Simulation summary

Ga2Cu2Te3S (C2), Ti atom occupying a Cu lattice site (Ti_Cu) / the study of a defect (r²SCAN+rVV10, against HSE06's band edges) / defect formation energy at mid-gap under the most favorable growth conditions 2.45 eV